DFT results

AgMg2GaSe4 [I-42m, tetragonal], gap: G0W0, wavelength: 532, pitch: 239, height: 266 | Meep, on r²SCAN with the gap of G0W0@r²SCAN | zone efficiency of a planar lens at 532 nm 52 %